DFT results

r2SCAN+rVV10 predicts that the etch step (*Si)2SnF2 + HF(g) → (*Si)SnF3 + *SiH (HF breaking the Sn-Si back bond; once the site has reacted with 1 F2; Sn in place of the reacting Si atom) on Si(100)-(2×1), with one F on each dimer atom (1.18 nm² cell) has a vibrational zero-point correction to ΔE‡ with respect to the pre-reaction adsorption complex of -0.14 eV, a zero-point energy difference, transition state minus isolated reactants of -0.07 eV, a vibrational zero-point correction to ΔE_ads of the unreacted molecule of 0.07 eV and a ZPE correction to the reaction energy (separated reactants → product) of 0.01 eV.